First-principles data

Q: What does r²SCAN+rVV10 give for C6H13InO3 (P1)?
A: The E_form is -0.37 eV per atom.

Task: estimate the r²SCAN+rVV10 result for In4SnBr6 (P4/mnc).
Answer: E_form -0.74 eV per atom

Task: estimate the r2SCAN result for Cr2PdPt6 (C2/m).
Answer: E_form -0.26 eV per atom

Task: estimate the r2SCAN result for tetragonal YNi9In2 (P4/mbm).
Answer: E_form -0.22 eV per atom